DFT results

Within r2SCAN+rVV10, (Ga₂O₃)₀.₈₀₂(SnO₂)₀.₁₉₈ glass (remark: a learned potential made the glass) is found to have a high-frequency relative permittivity (ε∞) of 3.69 and a static permittivity εs of 12.1.
Within r2SCAN+rVV10, (Nb₂O₅)₀.₂₁₂(TiO₂)₀.₄₂₄(ZrO₂)₀.₃₆₄ glass (remark: a learned potential made the glass) is found to have a high-frequency relative permittivity (ε∞) of 4.92 and a static permittivity εs of 25.1.
amorphous Al52Si48 oxide was studied in r2SCAN+rVV10 (remark: a learned potential made the glass), where its high-frequency relative permittivity (ε∞) equals 2.44 and its static permittivity εs equals 5.97.
Within r2SCAN+rVV10, (SnO₂)₀.₅₇₁(Ga₂O₃)₀.₂₅₇(Al₂O₃)₀.₁₇₁ glass (remark: a learned potential made the glass) is found to have a high-frequency relative permittivity (ε∞) of 3.71 and a static permittivity εs of 13.4.
amorphous Si85Ca15 oxide was studied in r2SCAN+rVV10 (remark: a learned potential made the glass), where its high-frequency relative permittivity (ε∞) equals 2.29 and its static permittivity εs equals 5.49.
(Ta₂O₅)₀.₆₉₅(TiO₂)₀.₃₀₅ glass was studied in r2SCAN+rVV10 (remark: a learned potential made the glass), where its high-frequency relative permittivity (ε∞) equals 4.47 and its static permittivity εs equals 20.3.
Within r2SCAN+rVV10, (ZnO)₀.₈₀₂(In₂O₃)₀.₁₉₈ glass (remark: a learned potential made the glass) is found to have a high-frequency relative permittivity (ε∞) of 4.49 and a static permittivity εs of 14.7.
Within r2SCAN+rVV10, Zr₀.₇₉La₀.₂₁O₁.₅₉₉N₀.₁₉₈ glass (remark: a learned potential made the glass) is found to have a high-frequency relative permittivity (ε∞) of 4.92 and a static permittivity εs of 25.8.
Within r2SCAN+rVV10, Si₅₁C₂₁N₁₅H₁₃ glass (at.%, density 2.253 g/cm³) (remark: a learned potential made the glass) is found to have a high-frequency relative permittivity (ε∞) of 7.47 and a static permittivity εs of 11.3.
Within r2SCAN+rVV10, (ZnO)₀.₆₉(WO₃)₀.₁₉(SnO₂)₀.₁₂ glass (remark: a learned potential made the glass) is found to have a high-frequency relative permittivity (ε∞) of 4.08 and a static permittivity εs of 15.5.
Within r2SCAN+rVV10, an amorphous solid of 22.8% PbO, 5.8% Bi2O3, 13.0% Al2O3, 58.5% SiO2 by moles (remark: a learned potential made the glass) is found to have a high-frequency relative permittivity (ε∞) of 3.00 and a static permittivity εs of 10.4.
amorphous Si93Sr7 oxide was studied in r2SCAN+rVV10 (remark: a learned potential made the glass; the cells have voids), where its high-frequency relative permittivity (ε∞) equals 2.21 and its static permittivity εs equals 4.56.
Within r2SCAN+rVV10, Si₀.₈₈Ca₀.₁₂O₀.₇₃₄N₀.₇₆₄ glass (remark: a learned potential made the glass) is found to have a high-frequency relative permittivity (ε∞) of 3.12 and a static permittivity εs of 7.09.
Ge₂₇Te₁₇Se₅₆ glass was studied in r2SCAN+rVV10 (remark: a learned potential made the glass), where its high-frequency relative permittivity (ε∞) equals 7.47 and its static permittivity εs equals 10.7.
Within r2SCAN+rVV10, (La₂O₃)₀.₈₁₈(ZrO₂)₀.₁₈₂ glass (remark: a learned potential made the glass) is found to have a high-frequency relative permittivity (ε∞) of 4.27 and a static permittivity εs of 26.2.
Within r2SCAN+rVV10, (Ga₂O₃)₀.₂₈₁(ZnO)₀.₅₆₁(In₂O₃)₀.₁₅₈ glass (remark: a learned potential made the glass) is found to have a high-frequency relative permittivity (ε∞) of 3.95 and a static permittivity εs of 14.1.